r2SCAN with HSE06 band edges run on Y₂MoO₃(SeO₃)₃ in P1̄, H interstitial (Hᵢ) finished: zero phonon line (hole capture at charge 0) = 2.82 eV, relaxation energy (hole capture at charge 0) = 0.74 eV, mean phonon energy (hole capture at charge 0) = 87 meV, lower bound on the Huang Rhys factor (hole capture at charge 0) = 8.5, classical barrier to nonradiative capture (hole capture at charge 0) = 1.45 eV, emission peak if radiative (hole capture at charge 0) = 2.08 eV